{"compound": "zinc-blende gallium arsenide", "system": "S substituting for As paired with O substituting for As (S_As–O_As), charge +1, spin 1/2, about Cs symmetry, nucleus: As with 4 Ga at 2.44 to 2.48 Å, 2.48 Å from the atom with the most spin, mean of 2 alike", "method": "hybrid DFT (HSE06)", "remark": "this charge is never the stable one; the isotropic part lacks core polarization; in a test radical the isotropic part was over 25% off the all-electron value", "smallest-magnitude principal value of the ⁷⁵As hyperfine tensor [MHz]": 89.3, "⁷⁵As principal hyperfine coupling constant of intermediate magnitude [MHz]": 93.5, "principal HFCC A(⁷⁵As), greatest in magnitude [MHz]": 178}
{"compound": "wurtzite GaN", "space_group": "P63mc", "system": "As on N's site next to Mn on Ga's site, charge +2, spin 1, about C3v symmetry, nucleus: As with 1 Mn at 2.23 Å and 3 Ga at 2.32 Å, part of the defect, 2.23 Å from the atom with the most spin", "method": "hybrid DFT (HSE06)", "remark": "the isotropic part lacks core polarization; in a test radical the isotropic part was over 25% off the all-electron value", "smallest-magnitude principal value of the ⁷⁵As hyperfine tensor [MHz]": 9.91, "⁷⁵As principal hyperfine coupling constant of intermediate magnitude [MHz]": 9.91, "principal HFCC A(⁷⁵As), greatest in magnitude [MHz]": -75.0}